{"formula": "TaMo7", "sg": "#10", "xc": "EAM (force field)", "lowest optical phonon at the zone centre (negative if imaginary) [cm⁻¹]": 94.70}
{"formula": "ordered Cd0.4Zn0.6S0.6Se0.4", "sg": "#160", "xc": "Stillinger-Weber (force field)", "lowest optical phonon at the zone centre (negative if imaginary) [cm⁻¹]": 47.19}
{"formula": "AlN", "sg": "F-43m", "case": "+0.75% uniaxial strain along [111]", "xc": "PBE+D4", "lowest optical phonon at the zone centre (negative if imaginary) [cm⁻¹]": 649.4, "mean electronic relative permittivity": 4.584, "long-wavelength refractive index (mean over directions)": 2.141, "birefringence (extraordinary less ordinary index)": 0.007, "measured": "unstrained AlN (P63mc): refractive index 2.15 (infrared); unstrained AlN (zinc blende, F-43m): electronic permittivity 4.2"}
{"formula": "Cd2AsI", "case": "sheet", "xc": "LDA", "lowest optical phonon at the zone centre (negative if imaginary) [cm⁻¹]": 33.18}
{"formula": "ruthenium disulphide (RuS2)", "sg": "#205", "case": "lattice fixed to that of FeS2", "xc": "PET-OMat-S (machine-learned potential)", "lowest optical phonon at the zone centre (negative if imaginary) [cm⁻¹]": 182.9}
{"formula": "WTeO6", "sg": "P4mm", "xc": "PET-OMAD-S (machine-learned potential)", "lowest optical phonon at the zone centre (negative if imaginary) [cm⁻¹]": -146.3}
{"formula": "ordered Hf0.75Zr0.25O2", "sg": "#1", "xc": "SevenNet-l3i5 (machine-learned potential)", "lowest optical phonon at the zone centre (negative if imaginary) [cm⁻¹]": 107.0}
{"formula": "CuPt-ordered Ga0.5Al0.5As", "case": "under an applied pressure of 1 GPa", "xc": "LDA", "lowest optical phonon at the zone centre (negative if imaginary) [cm⁻¹]": 63.76}
{"formula": "SiGe", "sg": "Pm", "case": "-3% uniaxial strain along [001]", "xc": "GFN1-xTB (tight binding)", "lowest optical phonon at the zone centre (negative if imaginary) [cm⁻¹]": 52.89}
{"formula": "ordered HfGe0.5Sn0.5", "sg": "#160", "xc": "r²SCAN", "lowest optical phonon at the zone centre (negative if imaginary) [cm⁻¹]": 95.83}
{"formula": "CoNi2Cu", "sg": "#156", "xc": "EAM (force field)", "lowest optical phonon at the zone centre (negative if imaginary) [cm⁻¹]": 86.10}
{"formula": "ordered GeS0.5Se0.5", "case": "isolated sheet", "xc": "PBEsol", "lowest optical phonon at the zone centre (negative if imaginary) [cm⁻¹]": 74.96}
{"formula": "lutetium orthoniobate (LuNbO4)", "sg": "#115", "xc": "MACE-MPA-0+D3(BJ) (machine-learned potential)", "lowest optical phonon at the zone centre (negative if imaginary) [cm⁻¹]": -137.6}
{"formula": "NiAs-type platinum monobismuthide", "sg": "#194", "xc": "PBEsol", "lowest optical phonon at the zone centre (negative if imaginary) [cm⁻¹]": 69.60}
{"formula": "CoCu2", "sg": "Fm-3m", "xc": "PET-OMat-S (machine-learned potential)", "lowest optical phonon at the zone centre (negative if imaginary) [cm⁻¹]": 169.2}
{"formula": "ordered Ge0.375Si0.625", "sg": "#38", "xc": "GFN1-xTB (tight binding)", "lowest optical phonon at the zone centre (negative if imaginary) [cm⁻¹]": 66.07}
{"formula": "TaNbN2", "sg": "P-6", "xc": "PET-OMat-S (machine-learned potential)", "lowest optical phonon at the zone centre (negative if imaginary) [cm⁻¹]": 164.9}
{"formula": "orthorhombic perovskite rubidium niobate", "case": "uniaxial [001] strain of +2.4%", "xc": "PBEsol", "lowest optical phonon at the zone centre (negative if imaginary) [cm⁻¹]": 137.0, "mean electronic relative permittivity": 5.095, "long-wavelength refractive index (mean over directions)": 2.257}
{"formula": "γ-indium(II) selenide", "xc": "PBE+D3(BJ)", "lowest optical phonon at the zone centre (negative if imaginary) [cm⁻¹]": 38.55}
{"formula": "FeCoPdNi", "sg": "#47", "xc": "SevenNet-0 (machine-learned potential)", "lowest optical phonon at the zone centre (negative if imaginary) [cm⁻¹]": 103.4}
{"formula": "cubic perovskite barium titanium oxide", "xc": "PBE", "lowest optical phonon at the zone centre (negative if imaginary) [cm⁻¹]": -268.2}
{"formula": "GaAlNSb", "sg": "#25", "xc": "PET-MAD-S 1.6 (machine-learned potential)", "lowest optical phonon at the zone centre (negative if imaginary) [cm⁻¹]": 94.03}
{"formula": "TiWAs2", "sg": "#44", "case": "-1% isotropic strain within the (010) plane", "xc": "optB88-vdW", "lowest optical phonon at the zone centre (negative if imaginary) [cm⁻¹]": 132.5}
{"formula": "4H-zinc(II) sulfide", "xc": "PBEsol", "lowest optical phonon at the zone centre (negative if imaginary) [cm⁻¹]": 56.83, "mean electronic relative permittivity": 6.031, "long-wavelength refractive index (mean over directions)": 2.456, "birefringence (extraordinary less ordinary index)": 0.012, "measured": "ZnS (phase not stated): electronic permittivity 5.105, refractive index 2.36 (Ag-activated scintillator); ZnS (wurtzite, P63mc): size of the birefringence 0.004 (single crystal, at 1400 nm)"}